Calculated properties

| Compound | Symmetry | System | Functional | Calculated energy band gap [eV] |
|---|---|---|---|---|
| Ba2Se3 | P-1 | - | r2SCANh | 2.05 |
| La8Cu2Ag | C2/m, #12 | -0.8% biaxial strain in the (010) plane | DFT (LDA) | 0.00 |
| AgScS2O8 | C2/m, #12 | - | hybrid DFT (HSE06) | 5.19 |
| Ta5Fe4Cu | P4/mmm | on the lattice of Hf5Fe4Cu | DFT-PBEsol | 0.00 |